compound  symmetry  system  functional  result
Ca2In8Ga  No. 123  neutral C_i defect, 33-atom cell  r2SCAN  electronic density of states near the Fermi level (within about 0.4 eV) 0.417 states/eV per atom
TaTiNb2Zn12  No. 139  -  HSEsol  electronic density of states near the Fermi level (within about 0.4 eV) 0.349 states/eV per atom
SrCa2Al  P4mm  (110) surface, 10.9 Å film  r2SCAN+rVV10  calculated band-gap energy 0.00 eV
calcium orthotellurate  No. 14  H_O defect (site 2 of 3), 1 in 24  MACE-MPA-0 (machine-learned potential)  ΔE_sub 3.69 eV
Ag3PS3  R3c  -  LDA  directionally averaged hole effective mass (harmonic mean) 0.581 m_e
PdPtGe  No. 129  -  r2SCAN  lattice parameter a 3.860 Å; unit-cell edge length c 6.396 Å; crystallographic density Dx 13.04 g cm⁻³; mean nearest-neighbour distance 2.442 Å; shortest interatomic contact 2.391 Å
ordered Cd0.2Zn0.8Te  No. 82  (100) face, 19.4 Å film  HISS+SOC  IP 5.92 eV
La6IrCoPt2  No. 146  neutral Pt_i defect, 30-atom cell  HISS  electronic density of states near the Fermi level (within about 0.4 eV) 0.594 states/eV per atom